{"formula": "amorphous phase of InGaZnO4 (3 K/ps quench)", "case": "O atom (bonded to 1 In, 1 Ga and 2 Zn; 3.90 Å from the defect) at interstitial H (charge -1; as a hydroxyl; nearest metals In at 2.5 Å, In at 2.5 Å, In at 2.7 Å, Zn at 2.8 Å and Zn at 2.8 Å)", "xc": "LAK on r2SCAN geometries", "remark": "such values missed their lab check; a learned potential made the glass; it may ionize in a larger cell; metals trap two of the electrons, and in HSE06 such forms are almost never as stable as charge +1; includes a lasting rearrangement of the glass", "quadrupole coupling C_Q of ¹⁷O [MHz]": 3.06}